r2SCAN run on Mn6CN2 (P-31m) (remark: doubtful) finished: lowest optical phonon at the zone centre (negative if imaginary) = 191.5 cm⁻¹
PET-MAD-S 1.6+D3(BJ) (machine-learned potential) run on monoclinic PbCdBr2I2 (C2/m) finished: lowest optical phonon at the zone centre (negative if imaginary) = 32.12 cm⁻¹
PET-MAD-S 1.6 (machine-learned potential) run on rhombohedral ordered Cd0.8Zn0.2S0.2Se0.8 (R3m) finished: lowest optical phonon at the zone centre (negative if imaginary) = 25.32 cm⁻¹
PET-OMat-S (machine-learned potential) run on rhombohedral ordered Mg0.4Hg0.2Zn0.4Se (R3m) finished: lowest optical phonon at the zone centre (negative if imaginary) = 22.57 cm⁻¹
AM05 run on trigonal CsInBiH (P3m1) finished: lowest optical phonon at the zone centre (negative if imaginary) = 48.95 cm⁻¹
EAM (force field) run on tetragonal FePt4Ni3 (I4/mmm) finished: lowest optical phonon at the zone centre (negative if imaginary) = 77.68 cm⁻¹
MEAM (force field) run on orthorhombic CoPt5 (Cmmm) finished: lowest optical phonon at the zone centre (negative if imaginary) = 105.9 cm⁻¹
SevenNet-l3i5 (machine-learned potential) run on monoclinic HgSn3SbP (P21/m) finished: lowest optical phonon at the zone centre (negative if imaginary) = 13.19 cm⁻¹
SG4 run on cubic CaAuAgIn (F-43m) finished: lowest optical phonon at the zone centre (negative if imaginary) = 63.89 cm⁻¹
PET-OMAD-S (machine-learned potential) run on C14 Mg2Lu (P63/mmc) finished: lowest optical phonon at the zone centre (negative if imaginary) = 50.61 cm⁻¹
PBEsol run on tetragonal Ru4CuAl5 (P4/m) finished: lowest optical phonon at the zone centre (negative if imaginary) = 134.6 cm⁻¹
PBEsol run on rhombohedral Ta4Mo3 (R3m) finished: lowest optical phonon at the zone centre (negative if imaginary) = 121.0 cm⁻¹